First-principles data

A thin film exposing the (100) face of Al3IrLa (~9 Å thick, outermost Al replaced by Ga) was studied in rMS-RPBEl (remark: doubtful), where its density of states within about 0.2 eV of the Fermi level equals 0.594 states/eV per atom.